DFT results

According to r2SCAN, La6NbO12 (#148) has a ΔEf of -3.49 eV atom⁻¹.

At the HSE06 level, Ti2NbRu3 (P4/mmm) shows a ΔEf of -0.79 eV atom⁻¹.